A chromium substitutional on hafnium in 1T-hafnium disulphide (1/9 substitution) was studied in PBEsol+U+SOC (remark: doubtful: the moment doesn't fit the electron count, so bands are partly filled on this k-mesh), where its net spin moment of the cell equals 2.929 μB, its largest spin moment on one atom equals 3.046 μB and its largest orbital moment on one atom, in size equals 0.026 μB.